| crystal | symmetry | case | theory | remark | result |
|---|---|---|---|---|---|
| HfZrO4 | Pc | Y on Hf's site, polar orthorhombic phase, Hf and Zr in alternate (001) planes, charge -1, atom: Hf with 7 O at 2.00 to 2.27 Å, 3.8 Å from the defect | HSE06 ΔSCF on r2SCAN geometries | such values missed their lab check, which had only other elements; the frozen core may make Hf's shifts 10 to 20% too large | core-level Hf 4f binding-energy shift (relative to the perfect crystal) -0.22 eV |
| m-HfO$_2$ | - | B$_{i}$, charge +1, atom: Hf with 7 O at 2.04 to 2.19 Å and 1 B at 2.57 Å, 2.6 Å from the defect | r2SCAN ΔSCF | such values missed their lab check, which had only other elements; the frozen core may make Hf's shifts 10 to 20% too large | core-level Hf 4f binding-energy shift (relative to the perfect crystal) 0.39 eV; initial-state part of the Hf 4f shift (relative to the perfect crystal) 0.46 eV; final-state (screening) part of the Hf 4f shift (relative to the perfect crystal) -0.07 eV |
| amorphous HfO$_2$ film on amorphous Al$_2$O$_3$ | - | Hf atom (bonded to 7 O at 2.02 to 2.60 Å; 4.9 Å into the amorphous HfO2 from the interface) in a stack | HSE06 ΔSCF | atoms' shifts narrowly missed their lab check; one small model of the interface; the frozen core made Hf's shifts 21% too large in test molecules | core-level Hf 4f binding-energy shift (relative to the mean line inside the amorphous HfO2) -0.21 eV |
| a-HfO$_2$ between two TiN(001) contacts | - | Hf atom (bonded to 7 O at 2.05 to 2.81 Å and 1 N at 2.82 Å; bonded to the added O; 2.8 Å into the amorphous HfO2 from the electrode's outer plane) at interstitial O (1.7 Å into the amorphous HfO2 from the electrode's outer plane) in a stack | r2SCAN ΔSCF | atoms' shifts narrowly missed their lab check; one small model of the interface; the stack has a lower, rebuilt form; includes a wider rearrangement of the stack; atoms move off their sites; without the defect, a final state screened by an electron from the metal, up to 1 eV under the poorly screened one; a final state screened by an electron from the metal, up to 1 eV under the poorly screened one; the frozen core made Hf's shifts 21% too large in test molecules | core-level Hf 4f binding-energy shift (relative to the same atom without the defect) 1.04 eV |